Simulation summary

HSE06-D3(BJ)//r2SCAN+rVV10 predicts that the reaction Al* + 3 F* + 2 HCl(g) → Al vacancy + AlFCl2(g) + 2 HF(g) at a top Al atom (originally bonded to 6 F) on 6-fold site of α-AlF₃(011̄2) (surface area of 1.92 nm² per cell) (remark: r2SCAN+rVV10 missed its lab check on which materials etch) has an overall reaction energy per atom removed of 5.61 eV.

RPBE//r2SCAN+rVV10 gives the etch reaction GaF3(s) + 2 THF(g) → GaF3(THF)2(g) of bulk solid phase of GaF₃ [R-3c] (remark: only r2SCAN+rVV10 has a lab check's verdict) an overall reaction energy per atom removed of 0.03 eV.

RPBE//r2SCAN+rVV10 predicts that the reaction Zr* + 4 F* + 4 SiBr4(g) → Zr vacancy + ZrBr4(g) + 4 SiFBr3(g) at a top Zr atom (originally bonded to 6 F) on β-ZrF₄(1̄11) surface (surface area of 1.80 nm² per cell) (remark: r2SCAN+rVV10 missed its lab check on which materials etch) has an overall reaction energy per atom removed of -0.37 eV.